{"formula": "Sb2O2(CO3)", "sg": "Pc", "xc": "r2SCAN meta-GGA", "average volume per atom [Å³ per atom]": 14}
{"formula": "Ti2VFe4Al", "sg": "P4/mmm", "xc": "r2SCAN meta-GGA", "formation enthalpy [eV atom⁻¹]": -0.2}
{"formula": "Cs2AuInP2", "sg": "Ibam", "case": "temperature: 300", "xc": "Boltzmann equation in PET-MAD, on a structure that the potential relaxed and DFT didn't", "average phonon thermal conductivity at room temperature from Boltzmann transport with an ML potential [W m⁻¹ K⁻¹]": 0.84, "largest eigenvalue of the κl tensor at room temperature (MLIP + BTE) [W m⁻¹ K⁻¹]": 1.03, "phonon thermal conductivity κph in the direction where it is lowest, from the Boltzmann equation with an ML potential at room temperature [W m⁻¹ K⁻¹]": 0.48, "ratio of κL along the most conductive direction to that along the least conductive at room temperature (Boltzmann transport, ML interatomic potential)": 2.12, "MLIP-BTE average κ_lat at room temperature with no isotope scattering [W m⁻¹ K⁻¹]": 0.84, "average fractional linewidth Γ/ω at room temperature from the phonon BTE with an ML potential [%]": 2.9}
{"formula": "FrLaO2", "sg": "P3121", "xc": "HSE06 hybrid DFT", "formation enthalpy [eV atom⁻¹]": -2.5}
{"formula": "PbO", "sg": "P4/nmm", "xc": "r2SCAN meta-GGA", "remark": "without LO-TO splitting", "highest-frequency Γ mode without LO–TO splitting [1/cm]": 410}
{"formula": "Li2O2", "sg": "P-62m", "xc": "r²SCAN, of the electrons alone, at long wavelengths", "refractive index": 1.655, "linear birefringence": 0.305}
{"formula": "PrPdZn4", "sg": "P-6m2", "xc": "PBEsol, Reuss's bound at 300 K", "PBEsol Reuss bulk modulus KR at room temperature [GPa]": 92.9}
{"formula": "LiYReH6", "sg": "F-43m", "xc": "r2SCAN meta-GGA", "formation enthalpy [eV atom⁻¹]": -0.4}
{"formula": "1T-TaS2", "expt.": "density 7.1 g/cm³ (1s, pycnometry)", "xc": "optB86b-vdW", "theoretical density [g/cc]": 7.07, "formation energy ΔEcp relative to the most competing phases [meV atom⁻¹]": 21, "Fermi-level density of states [per eV per atom]": 0.50}
{"formula": "Na2VO2N", "sg": "Cmc21", "xc": "HSE06 hybrid DFT", "calculated minimum direct band gap [eV]": 3.61}
{"formula": "α-LiNbWO6", "xc": "a learned potential, harmonic, on a structure that the potential relaxed and DFT didn't", "frequency of the softest zone-centre optic mode with a machine-learning interatomic potential (negative when imaginary) [1/cm]": 33, "maximum phonon frequency at Γ from a machine-learned interatomic potential (no NAC) [1/cm]": 970, "phonon ω_min over cell-doubling q (ML potential, < 0 if imaginary) [1/cm]": -40, "wavenumber of the largest imaginary mode from a machine-learned force field (written as negative, 0 if absent) [1/cm]": -40, "maximum phonon frequency (machine-learning potential) [1/cm]": 978}
{"formula": "monoclinic NbTe2", "sg": "C2/m", "xc": "vdW-DF3-opt2", "formation enthalpy [eV atom⁻¹]": -0.5}
{"formula": "Zr2Se3", "sg": "R-3m", "xc": "r²SCAN+D4, for the best-conducting or the mean polarisation", "lowest plasmon energy ħω_p (highest-conductivity or averaged polarization) [eV]": 19.04}
{"formula": "Tl2I3Br", "sg": "C2/m", "xc": "DD-RSH-CAM with spin-orbit coupling", "calculated band gap [eV]": 2.0}
{"formula": "ThAu2Si2", "sg": "I4/mmm", "xc": "r2SCAN meta-GGA", "average volume per atom [Å³ per atom]": 19}
{"formula": "ReNiRu2", "sg": "Cmcm", "xc": "r2SCAN meta-GGA", "average volume per atom [Å³ per atom]": 13}